Simulation summary

The (11-20) facet of caesium dichloroiodide (CsICl2) (R-3m, no. 166) (15.0 Å thick) was studied in HSE06@PBE, where its theoretical electronic band gap equals 3.2 eV.
The (0001) surface of 4H-Ag (P63/mmc) (16.9 Å film) was studied in DFT-PBEsol, where its E_vac − EF equals 4.5 eV. As measured, Ag (Fm-3m) has a work function of 4.3 eV (bulk).
Within DFT-PBE, the (10-10) surface of LiCl (P63mc) (13.6 Å film) is found to have an ionization potential (IP) of 7.5 eV.
Within DFT-PBEsol, Li4MgHg2Ge (R3m) is found to have an electronic DOS in a window of about ±0.4 eV centered on the Fermi energy of 0.247 states/eV per atom.
A neutral vacancy (V(Si)) (site 1 of 3) in open-framework silicon (Si24) (36-atom cell, chemical potentials of the pure elements) was studied in Stillinger-Weber (force field), where its E_f equals 3.3 eV.
Within PBE+D3(BJ), Sb4Se3Te3 (Pmn21) is found to have a volume of 29 Å^3/atom.
Within DFT-PBE, the MoW2 (001) surface (Fmmm, no. 69) (6.7 Å thick) is found to have an E_vac − EF of 4.9 eV.
the B2 iron monoaluminide (110) surface (6.1 Å thick) was studied in DFT-PBE, where its electronic DOS in a window of about ±0.2 eV centered on the Fermi energy equals 1.264 states/eV per atom, its spin polarisation in the vicinity of the Fermi level equals -70.51 % and its maximum local spin moment equals 1.922 μB.
Within DFT-r2SCAN, the (100) surface of ZrO2 (Pca21) (10.6 Å film) (remark: doubtful: it includes the strain energy of another functional's geometry) is found to have a surface energy of 1.5 J m⁻². Experimentally, ZrO2 (amorphous) has a mean surface energy of 0.7 J/m² (surface enthalpy, derived from experimental data).
A thin (11-20)-oriented layer of RbCsI2 (~11 Å slab cut parallel to {110} of the cubic parent structure, with K occupying the outermost Rb sites) was studied in DFT (LDA), where its ionization potential (IP) equals 5.5 eV.
the Pd2CoTi3Ge3 (010) surface (Amm2, no. 38) (17.2 Å thick) was studied in DFT-r2SCAN, where its E_vac − EF equals 3.9 eV.
the Si3Ge (010) surface (Imm2, no. 44) (H-capped slab of thickness 12.9 Å) was studied in DFT (LDA), where its CBM depth below vacuum equals 4.0 eV.